Simulation summary

InYSn2 [P4/mmm] by GGA-PBEsol => lowest zone-centre optic mode frequency (negative when imaginary) 73.12 cm-1
ZrAgInAl [Pmmm] by GGA-PBEsol => N(E) within ~0.2 eV of E_F 0.365 states/eV per atom, ⟨v_F⟩ 5.839 10⁵ m/s, isotropic shear modulus μ (Hill approximation) 57.37 GPa, E_VRH 146.3 GPa, Drude ħω_p (rms average over x, y and z) 4.501 eV, orientation-averaged ρλ product 17.03 10⁻¹⁶ Ω m²